Simulation summary

- wurtzite AlN (P63mc), Ir on Al's site, charge +1, spin 1/2, about C1 symmetry, nucleus: Al with 4 N at 1.88 to 1.89 Å, 3.23 Å from the atom with the most spin: r2SCAN on HSE06 geometries ²⁷Al quadrupolar coupling constant 2.66 MHz, net unpaired spin inside the atomic Voronoi polyhedron 0.013 electrons
- a-SiO₂ with 4.1 surface OH sites per nm², band of the bend of OH bonded to Hf and Si (mixed with the Si-O stretch of O bonded to Hf and Si; one mode per cell) at the reacting site after the step O-H* + O-Hf(OH)3* → (O)2Hf(OH)2* + H2O (earlier: HfCl4 binds at O-H and loses Cl as HCl, then H2O replaces the grafted group's Cl with OH, releasing HCl (three times)), computational cell 1.5 nm² in area: r2SCAN+rVV10 (remark: such values missed their lab check in r2SCAN+rVV10; one small patch, and a learned potential made the glass; the product may have lower forms) harmonic wavenumber 1030 cm^-1
- the gas-phase dissociation Co(SiH3)(CO)3⁺ (rearranged) → Co(CO)3⁺ + SiH3: ωB97M-V//ωB97X-D3(BJ) (remark: not checked against measurements; unsure, as CCSD(T) disagrees; the double hybrid and the other functionals disagree) fragmentation energy at 0 K 1.72 eV
- pristine α-Al₂O₃(0001), band of the rock of CH3 bonded to Si (the 3rd highest in wavenumber of 3 such; one mode per cell) at the reacting site after the step SiMe3(NMe2) → SiMe3* + NMe2*, computational cell 1.4 nm² in area: rev-vdW-DF2 (remark: such values missed their lab check in r2SCAN+rVV10; other bonds also changed, which the equation doesn't show; the product may have lower forms) harmonic wavenumber 715 cm^-1
- reaction MoF₅* + Al* → MoF₄* + AlF* on Mo(110) precovered with 14.3 Al per nm², slab area 1.12 × 10⁻¹⁴ cm² per cell: rev-vdW-DF2 (remark: this method missed its lab check on clean surfaces' barriers; an adsorbed state may be short-lived; it may split as it lands) transition-state energy relative to the separately adsorbed reactants 0.52 eV
- amorphous In-Ga-Zn oxide (In:Ga:Zn = 1:4:1), Ga atom (neighbours O at 1.84, 1.85, 1.87 and 1.91 Å; nearest metal Ga at 3.09 Å; 3.48 Å from the defect) at an O vacancy with one H 4.3 Å away (charge 0; as H on metal; the missing O was bonded to 3 Ga; the metals nearest to the vacant site are Ga at 1.7 Å, Zn at 2.0 Å, In at 2.1 Å, Ga at 3.1 Å and Zn at 3.4 Å): HSE06 on r2SCAN geometries (remark: a learned potential made the glass; this form is never the stable one in HSE06) atomic s spin population ρs in the PAW sphere 0.002 electrons, p-electron spin moment of the atom within its PAW sphere 0.003 electrons, d-orbital spin population in the atom's PAW sphere 0.001 electrons
- HfO₂ (hafnium dioxide) (Pca2₁), N–Si complex (N_O–Si_Hf), charge 0, spin 1/2, on the O site with 3 Hf at a mean 2.10 Å, about C1 symmetry, nucleus: Hf with 6 O at 2.11 to 2.29 Å and 1 N at 2.29 Å, 2.29 Å from the atom with the most spin: r2SCAN on HSE06 geometries (remark: this charge is never the stable one; the electron may be partly the host's own; the isotropic part lacks core polarization) isotropic hyperfine coupling constant of ¹⁷⁷Hf -25.3 MHz, dipolar ¹⁷⁷Hf hyperfine coupling constant T (A∥ = a_iso + 2T) -0.67 MHz
- amorphous In-Zn-O with In:Zn = 2:1, O atom (bonded to 4 In; 2.89 Å from the defect) at interstitial H (charge -1; as H on metal; nearest metals In at 1.9 Å, In at 1.9 Å, In at 2.5 Å, In at 3.1 Å and In at 3.4 Å): r2SCAN (remark: such values missed their lab check; a learned potential made the glass; the structure isn't a minimum in HSE06; usually not the lowest form at this charge; includes a lasting rearrangement of the glass) NQCC C_Q for ¹⁷O -2.07 MHz, quadrupolar asymmetry parameter ηQ 0.32
- V_O defect in the vicinity of the interface between a-Al₂O₃ and the (112̄0) surface of ZnO, 5.5 Å into the ZnO from interface 1, at a site bonded to 4 Zn, Fermi level at the VBM of ZnO, against O2 molecules: r2SCAN (remark: one site in one model; not checked against measurements) formation energy (q = +2) 2.71 eV, formation energy (q = +1) 3.65 eV, formation energy (q = 0) 4.03 eV
- Si0.5Ge0.5(100)-(2×1), with one H on each dimer atom, reaction Si-H* + SiH2(NEt2)2 → Si-SiH2(NEt2)* + HNEt2 (ligand exchange on a hydrogen-ended surface), 1.22 nm² cell: ωB97M-V//r2SCAN+rVV10 (remark: not checked against measurements; one random arrangement of the alloy; the by-product is still bonded) reaction energy to the adsorbed product state, referenced to the separated reactants, before desorption 0.00 eV, desorption energy of the volatile product 0.09 eV
- interstitial carbon close to the interface of SiO₂ with the (11̄00) face of 4H-SiC, d = 0.6 Å from interface 2 (a-SiO₂ side), C_1O_1 neighbour shell at q = +2, C_1Si_2 at q = -2: HSE06 (remark: one site in one model) net spin moment of the cell at charge +2 0.00 Bohr magnetons, minimum bond length at the C atom (C–O bond), charge state +2 1.183 Å, intrinsic atomic orbital (IAO) partial charge of C in charge state +2 0.52 e
- Rh (metallic rhodium) (Fm3̄m), kink in the [011]-oriented step on the (100) surface, vicinal model: unreconstructed (11 2̄ 1), interkink distance = 8.0 Å, terrace width = 9.8 Å, Rh site average for coordination 7 within 3.20 Å: PBEsol outward displacement from the bulk position normal to the vicinal surface -0.14 Å, mean bond-length relaxation (d − d_bulk)/d_bulk -2.1 %, centroid of the occupied d-projected DOS with respect to EF -2.33 eV
- O interstitial in amorphous In-Zn-O (In:Zn = 1:2), at a site where it rests at charge 0 as a peroxide ion, with O bonded to Zn at 1.97 Å, Zn at 2.08 Å, and O bonded to In at 2.13 Å, In at 2.23 Å, Zn at 2.42 Å: HISS (remark: a learned potential made the glass; not checked against measurements, and a related check on crystals missed; one site in one model; includes a lasting rearrangement of the glass) (0/−2) charge transition level below the CBM 0.96 eV, (0/−2) charge transition level above the VBM 1.98 eV
- uncovered (0001) surface of beta-phase Si₃N₄, etch step CHF3(g) → CHF (on 1 N) + 2 F (each on 1 Si), with the surface's Si-N parted, and Si-N and Si-N formed (CHF3 breaking its C-F bond), simulation box with 1.50 nm² in-plane area: HSE06-D3(BJ)//r2SCAN+rVV10 (remark: the surface is metastable, as it has a lower form) calculated gap between the highest occupied and lowest unoccupied levels of the thin slab before reaction, including surface states 3.77 eV, E_HOMO (slab, before reaction, vs. vacuum) -6.76 eV, slab conduction band minimum (CBM) including surface states, relative to vacuum, before reaction -2.99 eV, calculated thin-slab bandgap (transition state, surface states included) 1.32 eV, calculated electronic band gap of the product-adsorbed thin slab, with surface states included 2.72 eV
- ZrSiO4 (I41/amd), interstitial Ca, in the lowest form on its migration path: r2SCAN (remark: not checked against measurements) defect relaxation volume in charge state +2 at EF = E_VBM 16.9 Å^3, ΔV_rel (q = +2, EF = EC) 25.7 Å^3
- bromellite (beryllia), B–H complex (B_Be–Hᵢ), most stable configuration of each charge state: DD-r2SCAN (remark: not checked against measurements) lowest principal value of the force dipole tensor at defect charge q = 0 (positive when it dilates the crystal) 2.7 eV, middle principal value of the elastic dipole tensor Pij at q = 0 (positive = expands the crystal) 3.8 eV, P1 in the 0 charge state (elastic dipole principal values ordered P1 ≥ P2 ≥ P3, positive for dilatation of the crystal) 12.0 eV